Calculated properties

a-In-Ga-Zn-O (In:Ga:Zn = 1:1:2) containing an Cl_i defect by DD-PBE0 (remark: a learned potential made the glass; not checked against measurements; a lower hop is often missed; one hop doesn't show how mobile it is) => σ over sites of the minimum single-hop migration barrier, Cl at q = -1 0.55 eV
interstitial H in amorphous In-Ga-Mg oxide (In:Ga:Mg = 1:1:1) by DFT-HSE06 (remark: a learned potential made the glass; not checked against measurements; in r2SCAN it would probably ionise first at some sites) => standard deviation of the minimum single-jump activation energy across sites (H hopping among metals, charge -1) 0.31 eV